When a (0 1 0)-oriented surface of NbWPd$_2$Si$_2$ (space group P2$_1$/m) (film thickness 5.5 Å) is calculated with r2SCAN+SOC (remark: doubtful: it includes the strain energy of another functional's geometry), the specific surface energy is 2.3 J m⁻².